{"compound": "GaP (F-43m) with Cd on 6.25% of the Ga sites (1.5×10²¹ cm⁻³)", "system": "periodic array of neutral dopants, at the undoped r2SCAN lattice, no spin-orbit coupling", "method": "LAK on r2SCAN geometries", "remark": "the same calculation in HSE06 missed its lab check", "computed carrier-induced bandgap shift at matched hole density (undoped host, uniform neutralising background) [eV]": 0.042, "optical mass m_opt with the acceptors replaced by host atoms and jellium at the same hole count [m₀]": 0.514, "ħω_p (unscreened, undoped host with jellium background, equal hole density) [eV]": 2.03}
{"compound": "W replacing Ni at the coincidence interface of NiAl(110) with O-terminated α-quartz SiO2(0001)", "system": "A = 1.74 nm² per solute, coincidence lattice of 15:8 surface meshes, azimuthal rotation 30°, SiO2 strained by 2.9% and 0.8%", "method": "r2SCAN", "remark": "not checked against measurements; an idealized interface, with no sites tried inside the SiO2; the partner has distorted", "segregation energy at the most stable site, relative to a substitutional site in bulk NiAl (negative = favorable segregation) [eV]": -1.34}